Calculated properties

When Se_Sn defect in a free-standing 1T-SnSe2 monolayer is calculated with dielectric-dependent range-separated hybrid r2SCAN (remark: the defect holds the carrier little better than the perfect sheet does; an unsure charge correction; a charge is only barely stable; such values missed their lab check), the trap level E_t − E_v (+2/0) is 0.34 eV, the trap depth E_c − E_t (+2/0) is 2.02 eV and the (+2/0) charge transition level relative to the vacuum level is -6.70 eV.
We ran DD-RSH-CAM on a Mo dopant on a B site (Mo_B) in hexagonal boron nitride (remark: less sure for a partly filled d or f shell) and found that its trap level E_t − E_v (+2/+1) is 0.84 eV, its trap depth E_c − E_t (+2/+1) is 5.89 eV, its trap level E_t − E_v (+1/0) is 3.53 eV, its trap depth E_c − E_t (+1/0) is 3.20 eV, its trap level E_t − E_v (0/−1) is 4.88 eV and its trap depth E_c − E_t (0/−1) is 1.85 eV.
We ran HSE06 on a Ti dopant on a Ga site (Ti_Ga) in zinc blende gallium monoarsenide (remark: spin-orbit coupling matters here, and is left out; less sure for a partly filled d or f shell; this method missed its lab check) and found that its trap level E_t − E_v (+1/0) is 0.27 eV, its trap depth E_c − E_t (+1/0) is 1.09 eV, its trap level E_t − E_v (0/−1) is 1.20 eV and its trap depth E_c − E_t (0/−1) is 0.15 eV. In experiments on GaAs (F-43m), the defect level above the valence band is 0.6 eV (for Ti, donor, Ti3+/Ti4+, Ga site, capacitance spectroscopy), the defect level below the conduction band is 1 eV (for Ti, donor, substitutional, DLTS and capacitance transient) and the defect level above the valence band is 1.29 eV (for Ti, acceptor (-/0), substitutional on cation site).
When a vacancy of Se beside a vacancy of Se in the same plane in free-standing monolayer GaSe is calculated with dielectric-dependent range-separated hybrid r2SCAN (remark: such values missed their lab check), the trap level E_t − E_v (+2/+1) is 0.53 eV, the trap depth E_c − E_t (+2/+1) is 3.20 eV, the (+2/+1) charge transition level relative to the vacuum level is -6.26 eV, the trap level E_t − E_v (+1/0) is 0.98 eV, the trap depth E_c − E_t (+1/0) is 2.76 eV and the (+1/0) charge transition level relative to the vacuum level is -5.82 eV.
When Se_Zr defect in a free-standing 1T-ZrSe2 monolayer is calculated with dielectric-dependent range-separated hybrid r2SCAN (remark: such values missed their lab check), the trap level E_t − E_v (0/−2) is 1.54 eV, the trap depth E_c − E_t (0/−2) is 0.28 eV and the (0/-2) charge transition level relative to the vacuum level is -4.95 eV.
When a Se dopant on a N site (Se_N) in beta-trisilicon tetranitride (N site, CN = 3 (Si), d_avg = 1.74 Å, M = 0 μB (q = +1), 1 μB (q = 0), metastable at q = 0) is calculated with HSE06 (remark: one charge is never the lowest (negative U)), the trap level E_t − E_v (+1/0) is 4.55 eV and the trap depth E_c − E_t (+1/0) is 1.22 eV.
We ran dielectric-dependent range-separated hybrid r2SCAN on a vacancy of Pd in free-standing monolayer PdSe2 (pentagonal) (remark: such values missed their lab check) and found that its trap level E_t − E_v (+1/0) is 0.19 eV, its trap depth E_c − E_t (+1/0) is 2.61 eV, its (+1/0) charge transition level relative to the vacuum level is -6.11 eV, its trap level E_t − E_v (0/−1) is 1.53 eV, its trap depth E_c − E_t (0/−1) is 1.27 eV and its (0/-1) charge transition level relative to the vacuum level is -4.77 eV.
We ran HSE06 on a Ge dopant on a N site (Ge_N) in wurtzite gallium mononitride (P63mc) (total magnetization (μB): 0 for q = +5, 1 for q = +4, metastable minimum for q = +4) (remark: it has rearranged away from the named sites; the same atoms are lower as another defect; one charge is never the lowest (negative U); an unsure charge correction) and found that its trap level E_t − E_v (+5/+4) is 0.87 eV and its trap depth E_c − E_t (+5/+4) is 2.34 eV.
When a Bi dopant on a Sn site (Bi_Sn) in ordered inverse spinel dizinc stannate (P4122) is calculated with HSE06 (remark: spin-orbit coupling matters here, and is left out; a charge may not be stable; the host's gap may be too narrow; this method missed its lab check), the trap level E_t − E_v (+1/0) is 2.51 eV, the trap depth E_c − E_t (+1/0) is 0.82 eV, the trap level E_t − E_v (0/−1) is 2.57 eV and the trap depth E_c − E_t (0/−1) is 0.76 eV.
When S on Ge's site in GeSi3 (P-4m2) (an ordered alloy) is calculated with r2SCAN with HSE06 band edges (remark: this method missed its lab check), the trap level E_t − E_v (+2/+1) is 0.36 eV and the trap depth E_c − E_t (+2/+1) is 0.57 eV.
When a S dopant on an O site (S_O) in bixbyite diindium trioxide (Ia-3) (most stable geometry for each charge state) is calculated with r²SCAN (remark: not checked against measurements), the trap level E_t − E_v (+2/0) is 0.77 eV, the dε(+2/0)/dP, referenced to the VBM is -5 meV/GPa and the d[E_C − ε(+2/0)]/dP is 39 meV/GPa.
When interstitial W in HfO2 (Pca21) is calculated with DD-RSH-CAM (remark: a lower state may be missing; spin-orbit coupling matters here, and is left out; less sure for a partly filled d or f shell; an unsure finite-size correction; this method missed its lab check), the trap level E_t − E_v (+6/+5) is 2.10 eV and the trap depth E_c − E_t (+6/+5) is 5.00 eV.
We ran r2SCAN with HSE06 band edges on the Ru interstitial (Ru_i) in α-quartz germanium(IV) oxide (P3121) (remark: a lower state may be missing; less sure for a partly filled d or f shell; an unsure finite-size correction; the carriers may be the host's own; a charge may not be stable; the host's gap may be too narrow) and found that its trap level E_t − E_v (+4/+3) is 0.31 eV and its trap depth E_c − E_t (+4/+3) is 5.17 eV.
When a Pt dopant on a Si site (Pt_Si) in zinc blende SiGe (ordered compound, not a random alloy, M_tot(q = 0) = 2 μB, M_tot(q = -1) = 1 μB) is calculated with DD-r2SCAN (remark: the same atoms are lower as another defect; the spin is unsure), the trap level E_t − E_v (0/−1) is 0.68 eV and the trap depth E_c − E_t (0/−1) is 0.42 eV.
We ran G0W0 from r2SCAN + r2SCAN relaxation energies on interstitial Co in rutile TiO2 (P42/mnm) (remark: a lower state may be missing; less sure for a partly filled d or f shell; the host's gap is unsure; not converged with the cell's size; not checked against measurements) and found that its trap level E_t − E_v (+4/+3) is 0.40 eV and its trap level E_t − E_v (+3/+2) is 2.20 eV.
We ran HSE06 on a Ca dopant on a Cu site (Ca_Cu) in cuprite red copper oxide (remark: spin-orbit coupling matters here, and is left out; a less sure level; may be too deep; this method missed its lab check) and found that its trap level E_t − E_v (+1/0) is 1.69 eV and its trap depth E_c − E_t (+1/0) is 0.34 eV.
When the W interstitial (W_i) in In4AsP3 (P-43m) (chemically ordered alloy) is calculated with HSE06 (remark: a lower state may be missing; spin-orbit coupling matters here, and is left out; less sure for a partly filled d or f shell; a charge may not be stable; this method missed its lab check), the trap level E_t − E_v (+4/+3) is 0.10 eV and the trap depth E_c − E_t (+4/+3) is 1.05 eV.
When a S dopant on an O site (S_O) in α-aluminum(III) oxide (net magnetization 0 μB (q = +2), 1 μB (q = +1)) is calculated with DD-r2SCAN (remark: one charge is never the lowest (negative U)), the trap level E_t − E_v (+2/+1) is 2.81 eV and the trap depth E_c − E_t (+2/+1) is 7.34 eV.
When the vacancy-Cl pair (V_O–Cl_O) in baddeleyite (zirconium(IV) oxide) (most stable geometry for each charge state) is calculated with DD-r2SCAN (remark: its two charges lie on unlike sites or axes; not checked against measurements), the trap level E_t − E_v (+2/+1) is 4.65 eV, the dε(+2/+1)/dP, referenced to the VBM is 69 meV/GPa and the d[E_C − ε(+2/+1)]/dP is -68 meV/GPa.
We ran r²SCAN on Sn on Si's site next to a vacancy of O in α-quartz SiO2 (P3221) (net spin 0 μB at charge +2 and 1 μB at charge +1) (remark: it has rearranged away from the named sites; one charge is never the lowest (negative U); an unsure charge correction; this method missed its lab check) and found that its trap level E_t − E_v (+2/+1) is 1.13 eV and its trap depth E_c − E_t (+2/+1) is 5.47 eV.
When Os_Mo defect in a free-standing 2H-MoTe2 monolayer is calculated with rev-vdW-DF2 (remark: such values missed their lab check), the trap level E_t − E_v (+2/+1) is -0.20 eV, the trap depth E_c − E_t (+2/+1) is 1.31 eV, the (+2/+1) charge transition level relative to the vacuum level is -5.28 eV, the trap level E_t − E_v (+1/0) is 0.31 eV, the trap depth E_c − E_t (+1/0) is 0.80 eV and the (+1/0) charge transition level relative to the vacuum level is -4.77 eV.
When interstitial O in amorphous In-Ga-Zn-O with an In:Ga:Zn atomic ratio of 10:1:1 (site that forms a peroxide in charge state 0, with one O bonded to Zn at 2.10 Å and In at 2.28 Å and the other to In at 2.18, 2.19 and 2.37 Å) is calculated with HSE06 (remark: a learned potential made the glass; not checked against measurements, and a related check on crystals missed; one site in one model; includes a lasting rearrangement of the glass), the trap level E_t − E_v (0/−2) is 1.65 eV.
We ran r2SCAN+rVV10 on the Mo interstitial embedded within the layer of free-standing single-layer Janus 2H-MoSSe (remark: the same atoms are lower as another defect; such values missed their lab check) and found that its trap level E_t − E_v (0/−1) is 1.77 eV, its trap depth E_c − E_t (0/−1) is -0.10 eV, its (0/-1) charge transition level relative to the vacuum level is -4.11 eV, its trap level E_t − E_v (−1/−2) is 2.16 eV, its trap depth E_c − E_t (−1/−2) is -0.49 eV and its (-1/-2) charge transition level relative to the vacuum level is -3.72 eV.
We ran HSE06 on an In dopant on a Be site (In_Be) in α-beryllium monoxide (remark: the host's gap may be too narrow; this method missed its lab check) and found that its trap level E_t − E_v (+1/0) is 6.38 eV, its trap depth E_c − E_t (+1/0) is 3.18 eV, its trap level E_t − E_v (0/−1) is 6.67 eV, its trap depth E_c − E_t (0/−1) is 2.90 eV, its trap level E_t − E_v (−1/−3) is 8.96 eV and its trap depth E_c − E_t (−1/−3) is 0.61 eV.